Simulation summary

Within Boltzmann equation in r²SCAN+U, MgFeVMo₃O₁₄ (space group No. 1) (temperature: 300, grain: 50) is found to have an average frequency-normalised phonon broadening at room temperature from r2SCAN+U Boltzmann transport calculations of 7.85 % and a wave-like tunneling fraction of the lattice thermal conductivity at room temperature from the Boltzmann transport equation with r2SCAN+U of 56.06 %.
Within Boltzmann equation in r²SCAN+U+rVV10, MgFeBr₄ (space group No. 2) (temperature: 300) is found to have an average frequency-normalised phonon broadening at room temperature from r2SCAN+U Boltzmann transport calculations of 3.80 % and a wave-like tunneling fraction of the lattice thermal conductivity at room temperature from the Boltzmann transport equation with r2SCAN+U of 4.92 %.
Within Boltzmann equation in r²SCAN+U, Ni₃O(OH)₄ (space group No. 62) (temperature: 300) is found to have an average frequency-normalised phonon broadening at room temperature from r2SCAN+U Boltzmann transport calculations of 59.1 %.
MnVO₄ (space group No. 62) (temperature: 300) was studied in Boltzmann equation in r²SCAN+U, where its average frequency-normalised phonon broadening at room temperature from r2SCAN+U Boltzmann transport calculations equals 2.21 % and its wave-like tunneling fraction of the lattice thermal conductivity at room temperature from the Boltzmann transport equation with r2SCAN+U equals 8.95 %.